Simulation summary

| compound | case | method | strain energy [meV/atom] | direction-averaged in-plane stress σip (positive for tension) [GPa] |
|---|---|---|---|---|
| half-Heusler TaIrGe | +1.6% biaxial strain in the (110) plane | PBEsol | 8.822 | 5.149 |